First-principles data

TiN(111) surface with 1 ML of F at the lattice positions of the next N layer, tetrakis(ethylmethylamido)hafnium adsorbed, supercell area of 0.93 nm² by optB88-vdW//r2SCAN+rVV10 (remark: not checked against measurements; crowded by its periodic images) -> molecular adsorption energy (negative if bound) -1.29 eV
fluorine-functionalized amorphous HfO2 at a coverage of 6.7 F/nm², tricarbonyl(trimethylenemethane)ruthenium adsorbed on a full inhibitor layer of aniline (bound by aniline → aniline*; 3.3 per nm²), supercell area of 1.19 nm² by HSE06-D3(BJ)//r2SCAN+rVV10 (remark: not checked against measurements; one patch of a glass that a learned potential made; the slab has a lower form) -> molecular adsorption energy (negative if bound) -0.62 eV